Calculated properties

Formula	Space group	Case	Theory	Cubic anharmonicity of the forces at classical thermal amplitudes as a percentage of the harmonic term	Percentage contribution of four-phonon processes to the scattering of heat-carrying phonons	Coherence contribution to lattice thermal conductivity in percent
CrSnO4	C2/m	at 600 K	r2SCAN+U	19	7	3
MoW3Se6S2	No. 156	T/K = 600	r2SCAN+rVV10	17	6	0.00
Al2Ti	No. 65	T/K = 300	r2SCAN meta-GGA	12	9	1
potassium bromoplatinite	No. 123	T/K = 300	r2SCAN+rVV10	25	15	14
Al2Os	No. 139	T/K = 600	r2SCAN meta-GGA	15	6	1
IrAsTe	No. 198	T/K = 600	r2SCAN meta-GGA	15	4	1
AlGaMgO4	No. 91	T/K = 300	r2SCAN meta-GGA	14	2	3
scandium sesquiselenide	No. 12	T/K = 600	r2SCAN meta-GGA	25	8	11
In2WO6	P42/mnm	at 600 K	r2SCAN meta-GGA	22	11	13
AgRbTe	No. 194	T/K = 300	r2SCAN+rVV10	28	18	4
strontium magnesium molybdenum oxide	No. 14	T/K = 600	r2SCAN meta-GGA	20	23	45
Ba2IrO5	Pnma	at 300 K	r2SCAN meta-GGA	18	11	19
Ga2Sr3P4	No. 15	T/K = 600	r2SCAN meta-GGA	27	16	19
β-Zn2BaP2	-	T/K = 300	r2SCAN meta-GGA	23	15	4
CaZnP	C2/m	at 300 K	r2SCAN meta-GGA	19	5	3
β-elemental tantalum	No. 136	T/K = 600	r2SCAN meta-GGA	13	6	7
magnesium orthogermanate	No. 62	T/K = 600	r2SCAN meta-GGA	21	11	17
Y4Zr3O12	P-1	at 600 K	r2SCAN meta-GGA	19	7	24
zinc pyroarsenate	No. 15	T/K = 300	r2SCAN meta-GGA	16	23	22
La3WO6(BO3)	P63	at 300 K	r2SCAN meta-GGA	14	14	32
LiRb2AsO4	No. 36	T/K = 300	r2SCAN meta-GGA	19	23	28
BeLi2SiTe4	No. 82	T/K = 600	r2SCAN+rVV10	29	21	4
AlGaZnSe4	No. 82	T/K = 600	r2SCAN meta-GGA	26	14	2
Sc3RhO6	R-3	at 300 K	r2SCAN meta-GGA	15	2	4
Rb2CdSe2O6	No. 166	T/K = 300	r2SCAN meta-GGA	18	22	20
CuMn2P3O12	No. 2	T/K = 300	r2SCAN+U	14	18	48
Ga5P3Te2S	No. 25	T/K = 600	r2SCAN meta-GGA	23	18	2
Ca3Sc2(SeO3)6	R-3c	at 600 K	r2SCAN meta-GGA	22	12	50
Ca5Sb3F	No. 140	T/K = 600	r2SCAN+rVV10	25	19	35
ε-tantalum(III) nitride	No. 189	T/K = 600	r2SCAN meta-GGA	15	26	0.00
BiAgBa2	No. 225	T/K = 300	r2SCAN+rVV10	24	20	8
CrMnO3	No. 2	T/K = 300	r2SCAN+U	14	4	1